crystal; symmetry; method; remark; highest-frequency Γ mode without LO–TO splitting [cm^-1]
Y3Ir2AgIn3; #189; PBEsol; without LO-TO splitting; 180
Rh3Zn2Sb; #164; PBEsol; without LO-TO splitting; 205
BeHg3S4; #121; PET-OMat-S (machine-learned potential); without LO-TO splitting; 475
La6NSe3S2; #12; PET-OMAD-S (machine-learned potential); without LO-TO splitting; 246